amorphous InGaZnO₄ cooled from the melt at 270 K/ps, O atom (bonded to 1 In, 1 Ga and 2 Zn; 2.78 Å from the defect) at an O vacancy holding two H (charge +2; as one H on metal and a hydroxyl; the missing O was bonded to 1 In, 1 Ga and 2 Zn; nearest metals Ga at 1.8 Å, Zn at 2.1 Å, In at 2.3 Å, Zn at 2.5 Å and Zn at 3.3 Å) by r²SCAN (remark: such values missed their lab check; a learned potential made the glass; the sign means little, as η is near 1) -> ¹⁷O C_Q 2.99 MHz, quadrupole asymmetry parameter η 0.90